Simulation summary

* Zr-doped In2O3 (Ia-3, 4.8×10²⁰ cm⁻³, 1.56% of In sites substituted), neutral impurity under periodic boundary conditions, site surrounded by 6 O, site-symmetry group 2, cell held at the undoped r2SCAN lattice, without spin-orbit coupling: LAK on r²SCAN geometries (remark: not checked against measurements; another form is close in energy, and other methods may prefer it) mean energy Ed − Ev of the Zr-derived d level within the conduction band 5.28 eV, minimum energy E_min of the Zr d-derived band in the CB (vs. VBM) 4.89 eV, energy above the valence band edge of the top of the Zr d level in the conduction band 5.62 eV, Zr d-level occupancy (level in the CB) 0.0 %, Zr contribution to the Zr d-derived level in the conduction band 42 %
* α-Ga2O3 (R-3c) with Zr/(Zr+Ga) = 6.25% (2.6×10²¹ cm⁻³), regularly spaced neutral dopants, constrained to the pristine r2SCAN cell, no SO coupling: HSE06 on r²SCAN geometries (remark: not checked against measurements) mean energy Ed − Ev of the Zr-derived d level within the conduction band 6.87 eV, minimum energy E_min of the Zr d-derived band in the CB (vs. VBM) 6.77 eV, energy above the valence band edge of the top of the Zr d level in the conduction band 6.98 eV, Zr d-level occupancy (level in the CB) 0.0 %, Zr contribution to the Zr d-derived level in the conduction band 73 %